Computed values

glassy Ga2O3, O atom (bonded to 3 Ga; 3.04 Å from the defect) at an O vacancy (charge 0; the missing O was bonded to 3 Ga; nearest metals Ga at 1.4 Å, Ga at 1.7 Å, Ga at 2.3 Å, Ga at 3.0 Å and Ga at 3.6 Å) / LAK on r²SCAN geometries (remark: such values missed their lab check; a learned potential made the glass) / C_Q (e²qQ/h) of ¹⁷O: 5.77 MHz
amorphous oxide with a metal composition of In:Ga:Zn = 1:3:6, O atom (neighbours Zn at 1.88 Å (which has 4 O), Zn at 1.89 Å (4 O), Zn at 1.92 Å (3 O), Zn at 2.37 Å (4 O); 2.66 Å from the defect) at interstitial H (charge -1; as H on metal; nearest metals Zn at 1.7 Å, Zn at 1.7 Å, Zn at 3.1 Å, Zn at 3.1 Å and Zn at 3.3 Å) / HSE06 on r²SCAN geometries (remark: such values missed their lab check; a learned potential made the glass; usually not the lowest form at this charge) / C_Q (e²qQ/h) of ¹⁷O: 2.37 MHz / quadrupole asymmetry parameter η: 0.34